Calculated properties

r2SCAN+rVV10 predicts that a 5-atom Fe cluster on bare β-Si3N4(0001) (unreacted with the surface) (remark: this method missed its lab check; an atom lies within the surface; the surface is metastable, as it has a lower form) has an energy of the heaped or upright form less the flat-lying form of 0.20 eV.